First-principles data

We ran DD-PBE0 on HSE06 geometries on Al on Zr's site next to a vacancy of O in monoclinic ZrO2 (space group P21/c) (charge 0, spin 1/2, on the O site with 3 Zr at a mean 2.09 Å, about C1 symmetry, nucleus: Zr with 6 O at 2.04 to 2.26 Å, with the most spin) (remark: hardly checked against measurements for such a metal; the orbital term is left out, and may be large; the isotropic part lacks core polarization) and found that its axial hyperfine parameter b of ⁹¹Zr (defined by A∥ = a + 2b) is -15.2 MHz.